First-principles data

Formula  Symmetry  Case  Method  Remark  Result
orthorhombic Ge1 Mo1 Si1  Cmmm  -  optPBE-vdW  -  density of states within about 0.4 eV of the Fermi level 0.179 states/eV per atom
FeB2O4  C2/c  -  PBEsol+DMFT  not the ground state  largest lasting moment of a d shell in the paramagnet 3.875 μB; largest instantaneous moment of a d shell 3.891 μB
orthorhombic C1 F1 La1 N2  Cmcm  -  LDA  doubtful: it includes the strain energy of another functional's geometry  formation energy -1.92 eV/atom
hexagonal Al1 Mn1 S7 Y3  P63  -  PBEsol+SOC  not the ground state  largest spin moment on one atom 4.157 μB; largest orbital moment on one atom, in size 0.005 μB
orthorhombic Cu4 Ti1  Pnma  (100) facet, d_slab = 4.5 Å  r2SCAN  -  computed band gap 0.00 eV
monoclinic O16 Sn5 Ti3  C2  -  HSE06  -  density 6.122 g/cm³; mean distance to the nearest neighbour 1.939 Å; lattice constant a 9.329 Å; lattice constant b 11.35 Å; lattice constant c 6.893 Å; β of the conventional cell 132.4 °
trigonal Ag1 Au1 Pd2 Sn4  P-3m1  -  r2SCAN  -  volume 21.4 Å³/atom
monoclinic Cu2 Ge1 Se1 Te2  Cm  Mg_Cu center, substitution level 1/12  r2SCAN  -  computed gap between filled and empty levels 0.000 eV
V2W6CN7  P3m1  -  PBEsol  -  density of states within about 0.4 eV of the Fermi level 0.431 states/eV per atom
monoclinic Pt1 Se6 Sn1 V1  Cm  isolated sheet, 1 layer thick  HSE06+D3(BJ)  -  computed band gap 0.90 eV
tetragonal Ge1 Pd1 Pt1  I-4m2  Co_Pt center, 25% Co doping  r2SCAN+rVV10  -  density of states within about 0.4 eV of the Fermi level 0.361 states/eV per atom
tetragonal Ge1 Ir1 Mg1  P4/nmm  (100) facet, d_slab = 10.2 Å  HSE06  -  computed band gap 0.00 eV
rhombohedral Ba1 Ir1  R-3m  -  LDA  doubtful: it includes the strain energy of another functional's geometry  formation energy -0.10 eV/atom
orthorhombic Co1 Mo1 Nb1 Ti1  Imm2  (010) facet, d_slab = 6.4 Å  AM05  -  work function 3.93 eV
Sc5SbTe4  I4/m  Br substituting for Te, 1 in 12  LDA  -  density of states within about 0.4 eV of the Fermi level 0.774 states/eV per atom
cubic La1 Ni4 Sc1  F-43m  Hf_Sc center, substitution level 1/4  r2SCAN  -  substitution energy 0.59 eV
monoclinic ordered Sr0.2Ca0.8O  C2/m  (010) facet, d_slab = 5.1 Å  r2SCAN  -  ionization energy 3.30 eV
trigonal Co2 Cu4 Ni1 Pt1  P3m1  (11-20) facet, d_slab = 5.1 Å  r2SCAN  -  surface energy 1.95 J/m2
Ta4Pt4Si3Ge  Pm  -  SevenNet-0 (machine-learned potential)  -  elastic Debye temperature 106.9 K
CuNi3Al6  Amm2  -  MACE-MPA-0 (machine-learned potential)  -  formation energy -0.39 eV/atom
rhombohedral Br6 Tl2 Zr1  R-3  isolated sheet, number of layers: 2  LDA  -  electron affinity 4.35 eV
MnAsS4  -  neutral Mn vacancy in a sheet, 36-atom cell  HSE06  -  density of states within about 0.4 eV of the Fermi level 0.125 states/eV per atom; spin polarisation near the Fermi level -35.20 %; net spin moment of the cell 13 μB; largest spin moment on one atom 3.255 μB
Au2Ag  Pnma  (100) surface, 5.8 Å film  r2SCAN  -  computed band gap 0.00 eV
tetragonal Ag1 Cu5  P4/mmm  (110) facet, d_slab = 7.5 Å  HSE06  -  computed band gap 0.00 eV